r2SCAN on HSE06 geometries predicts that the Ca(Ga)–F(i) pair in wurtzite gallium nitride (space group P6_3mc, hexagonal) (charge -1, spin 1/2, about C1 symmetry, nucleus: Ga with 4 N at 1.95 to 2.04 Å and 1 F at 2.00 Å, 2.04 Å from the atom with the most spin) has a ⁶⁹Ga quadrupole coupling constant of 22.5 MHz and a Voronoi atomic spin population ρ of -0.006 electrons.
DD-PBE0 on HSE06 geometries gives the In(Ga)–O(i) pair in beta-gallium(III) oxide (space group C2/m, monoclinic) (charge -1, spin 1/2, on the Ga site with 6 O at a mean 2.00 Å, about C1 symmetry, nucleus: Ga with 5 O at 1.85 to 2.10 Å, 2.1 Å from the atom with the most spin, mean of 2 alike) (remark: this charge is never the stable one) a ⁶⁹Ga quadrupole coupling constant of -23.6 MHz and a Voronoi atomic spin population ρ of -0.009 electrons.